Simulation summary

We ran DD-PBE0 on HSE06 geometries on iron at an interstitial site (Fe(i)) in GaN (charge +3, spin 5/2, about C3v symmetry, nucleus: Ga with 4 N at 1.84 to 2.15 Å and 1 Fe at 2.43 Å, 2.43 Å from the atom with the most spin, mean of 3 alike) (remark: the isotropic part lacks core polarization) and found that its isotropic ⁶⁹Ga hyperfine coupling a is -19.7 MHz and its axial ⁶⁹Ga hyperfine coupling b (A∥ = a + 2b) is -0.50 MHz.
We ran DD-PBE0 on HSE06 geometries on an oxygen-site vacancy neighboring carbon incorporated on the oxygen sublattice (V(O)–C(O)) in monoclinic Ga2O3 (charge +1, spin 1/2, on the O site with 3 Ga at a mean 1.91 Å and the O site with 4 Ga at a mean 2.01 Å, about Cs symmetry, nucleus: Ga with 4 O at 1.82 to 1.86 Å, 4.47 Å from the atom with the most spin, mean of 2 alike) (remark: this charge is never the stable one; the isotropic part lacks core polarization) and found that its isotropic ⁶⁹Ga hyperfine coupling a is 20.9 MHz and its axial ⁶⁹Ga hyperfine coupling b (A∥ = a + 2b) is 1.57 MHz.
When Tc substituting for Ga in InGaZnO4 (space group P2/m) (Ga and Zn ordered in rows, charge +2, spin 1, about Cs symmetry, nucleus: Ga with 4 O at 1.85 to 1.90 Å, 3.26 Å from the atom with the most spin) is calculated with r²SCAN on HSE06 geometries (remark: the isotropic part lacks core polarization; in a test radical the isotropic part was over 25% off the all-electron value), the isotropic ⁶⁹Ga hyperfine coupling a is 32.3 MHz and the axial ⁶⁹Ga hyperfine coupling b (A∥ = a + 2b) is 1.54 MHz.